Ge2SSe (P21/m), sheet, 1 layer
functional: WC
electron effective mass: 0.26 m_0